DFT results

Q: What does r2SCAN give for Co3Pt2 in R-3m?
A: The density of states within about 0.2 eV of the Fermi energy is 0.788 states/eV per atom, the spin polarization near E_F is -60.47 %, the shear modulus (VRH average) is 106.9 GPa, the VRH Young's modulus is 278.4 GPa, the elastic tensor component C11 is 422.2 GPa and the elastic tensor component C12 is 154.9 GPa.

Q: What does r2SCAN+rVV10 give for Ge3S4Te2 in P3m1 (on the lattice of Sn3S4Te2)?
A: The density of states within about 0.2 eV of the Fermi energy is 0.356 states/eV per atom.

Task: estimate the PBEsol result for PdVSb in F-43m (at 2.5 GPa).
Answer: density of states within about 0.2 eV of the Fermi energy 1.135 states/eV per atom, mean Fermi velocity ⟨v_F⟩ 1.330 10⁵ m/s, spin polarization near E_F 98.70 % and largest on-site spin moment 1.888 μ_B

Task: estimate the MS1 result for ScGe2 in Cmcm (+3.6% uniaxial strain along [001]).
Answer: density of states within about 0.2 eV of the Fermi energy 0.370 states/eV per atom

Q: What does PBEsol give for SnCu2Te3 in Imm2 (-0.8% biaxial strain in the (001) plane)?
A: The density of states within about 0.2 eV of the Fermi energy is 0.158 states/eV per atom, the strain energy per atom is 0.686 meV per atom and the mean in-plane stress σ_∥ (positive = tensile) is -0.494 GPa.

Q: What does SG4 give for MgZr2Si in P4/mmm?
A: The density of states within about 0.2 eV of the Fermi energy is 0.867 states/eV per atom and the mean Fermi velocity ⟨v_F⟩ is 3.669 10⁵ m/s.

Q: What does AM05 give for Al3Co2Ru in P4/mmm?
A: The density of states within about 0.2 eV of the Fermi energy is 0.437 states/eV per atom.

Q: What does r2SCAN give for GaSb3Se4Te2 in R3m (-0.8% biaxial strain in the (0001) plane)?
A: The density of states within about 0.2 eV of the Fermi energy is 0.065 states/eV per atom.

Q: What does LDA give for ZnZr2Ag2 in I4/mmm?
A: The density of states within about 0.2 eV of the Fermi energy is 0.834 states/eV per atom.

Task: estimate the r2SCAN result for NiTaZrSi3 in Amm2.
Answer: density of states within about 0.2 eV of the Fermi energy 0.492 states/eV per atom

Task: estimate the AM05 result for Sn2AgNi2Pd in Cmmm (+1.6% biaxial strain in the (100) plane).
Answer: density of states within about 0.2 eV of the Fermi energy 0.506 states/eV per atom, strain energy per atom 4.132 meV per atom and mean in-plane stress σ_∥ (positive = tensile) 2.443 GPa

Task: estimate the HISS result for iron disilicide in P4/mmm (-2.4% biaxial strain in the (001) plane, other dimensions held).
Answer: density of states within about 0.2 eV of the Fermi energy 0.199 states/eV per atom, mean Fermi velocity ⟨v_F⟩ 3.844 10⁵ m/s, strain energy per atom 24.39 meV per atom and mean in-plane stress σ_∥ (positive = tensile) -14.63 GPa

Q: What does r2SCAN+rVV10 give for ZrTe2 in R-3m (-0.5% biaxial strain in the (0001) plane)?
A: The density of states within about 0.2 eV of the Fermi energy is 0.228 states/eV per atom, the mean Fermi velocity ⟨v_F⟩ is 4.461 10⁵ m/s, the strain energy per atom is 0.510 meV per atom and the mean in-plane stress σ_∥ (positive = tensile) is -0.429 GPa.

Q: What does LDA give for Rh3Zn5 in Cmmm?
A: The density of states within about 0.2 eV of the Fermi energy is 0.303 states/eV per atom.

Task: estimate the PBEsol result for Sr2PdPt in R3m.
Answer: density of states within about 0.2 eV of the Fermi energy 0.736 states/eV per atom, mean Fermi velocity ⟨v_F⟩ 2.325 10⁵ m/s, shear modulus (VRH average) 11.00 GPa, VRH Young's modulus 29.26 GPa, elastic tensor component C11 78.78 GPa and elastic tensor component C12 43.99 GPa

Task: estimate the r2SCAN+SOC result for CrMn2Ga in Fm-3m (+2.4% biaxial strain in the (001) plane) (remark: doubtful: the run may have ended in a false, metastable or unconverged electronic or spin state).
Answer: density of states within about 0.2 eV of the Fermi energy 0.858 states/eV per atom, largest on-site spin moment 3.818 μ_B and max. abs. orbital moment on a single atom 0.020 μ_B